* IrCr in P4/mmm: HSE06 hybrid DFT electronic density of states near the Fermi level (within about 0.4 eV) 0.552 states/eV per atom, highest zone-center phonon frequency of the computed cell 243.0 cm^-1
* InFe in Cmmm: HISS electronic density of states near the Fermi level (within about 0.4 eV) 0.295 states/eV per atom, spin polarisation near the Fermi level -27.30 %, largest single-site spin moment (m_max) 2.917 μB
* TaZrY2As2 in Immm: HSE12 electronic density of states near the Fermi level (within about 0.4 eV) 0.587 states/eV per atom, energy relative to the composition-weighted average of YZrAs and YTaAs in their I4/mmm forms 16.77 meV per atom
* Ta4Se3S5 in Cm: r²SCAN+D3(BJ) electronic density of states near the Fermi level (within about 0.4 eV) 0.451 states/eV per atom, Voigt–Reuss–Hill shear modulus 32.16 GPa, Hill Young's modulus EH 78.11 GPa, Poisson's ratio from the Hill-averaged bulk and shear moduli 0.214
* NbTaVC3 in P4mm: r²SCAN+rVV10 electronic density of states near the Fermi level (within about 0.4 eV) 0.439 states/eV per atom
* Al3Pd6Nb2Ta in Cmmm: SCAN electronic density of states near the Fermi level (within about 0.4 eV) 0.574 states/eV per atom
* Zr4SiGe in Imma: GAM electronic density of states near the Fermi level (within about 0.4 eV) 0.691 states/eV per atom
* Pt5Pr in Cmmm: r2SCAN meta-GGA electronic density of states near the Fermi level (within about 0.4 eV) 0.869 states/eV per atom, spin polarisation near the Fermi level 28.66 %, largest single-site spin moment (m_max) 1.959 μB
* titanium aluminium carbide 312 MAX phase: AM05 electronic density of states near the Fermi level (within about 0.4 eV) 0.322 states/eV per atom
* Ti3Nb2HfN6 in P312: r²SCAN-L electronic density of states near the Fermi level (within about 0.4 eV) 0.557 states/eV per atom
* Sc3HfAl8 in P3m1: r²SCAN+SOC electronic density of states near the Fermi level (within about 0.4 eV) 0.494 states/eV per atom
* GdCo3Pt2 in P6/mmm: HSE06 hybrid DFT electronic density of states near the Fermi level (within about 0.4 eV) 0.382 states/eV per atom, spin polarisation near the Fermi level -9.25 %, largest single-site spin moment (m_max) 6.960 μB
* TlRu2Sc3 in P4/mmm: DFT (PBEsol) electronic density of states near the Fermi level (within about 0.4 eV) 0.460 states/eV per atom
* In2ZnHfLi2 in I4mm: DFT-LDA electronic density of states near the Fermi level (within about 0.4 eV) 0.335 states/eV per atom, energy relative to the composition-weighted average of Li2HfZn3 and Li2HfIn3 in their P4/mmm forms -7.227 meV per atom
* Al8NiTi2 in P4/mmm: r2SCAN meta-GGA electronic density of states near the Fermi level (within about 0.4 eV) 0.450 states/eV per atom
* Ga3Ti4Si5 in Cm: DFT (PBEsol) electronic density of states near the Fermi level (within about 0.4 eV) 0.442 states/eV per atom, Voigt–Reuss–Hill shear modulus 97.16 GPa, Hill Young's modulus EH 233.7 GPa, Poisson's ratio from the Hill-averaged bulk and shear moduli 0.203, isotropic aggregate VP 7.117 km/s, transverse elastic wave velocity in the polycrystal 4.345 km/s
* Z-phase TaCrN in P4/nmm: DFT-LDA (remark: doubtful) electronic density of states near the Fermi level (within about 0.4 eV) 0.338 states/eV per atom
* In2WAsO8 in Cmmm: r2SCAN meta-GGA electronic density of states near the Fermi level (within about 0.4 eV) 0.117 states/eV per atom
* cobalt digermanide in Cmce: r²SCAN+SOC electronic density of states near the Fermi level (within about 0.4 eV) 0.391 states/eV per atom
* NbZr2 in Cmcm: HSE06 hybrid DFT electronic density of states near the Fermi level (within about 0.4 eV) 0.892 states/eV per atom
* AlCoGe in P4/nmm: HSE06 hybrid DFT electronic density of states near the Fermi level (within about 0.4 eV) 0.252 states/eV per atom, spin polarisation near the Fermi level 2.96 %, largest single-site spin moment (m_max) 0.868 μB
* Ga4Zr3HfSb4 in I4mm: OFR2 electronic density of states near the Fermi level (within about 0.4 eV) 0.643 states/eV per atom
* Cr2MnMo3V6 in Cmmm, ε_[010] = -1.2%, uniaxial: DFT-LDA electronic density of states near the Fermi level (within about 0.4 eV) 0.783 states/eV per atom
* Al3AgNiPt in P4mm: DFT-LDA electronic density of states near the Fermi level (within about 0.4 eV) 0.318 states/eV per atom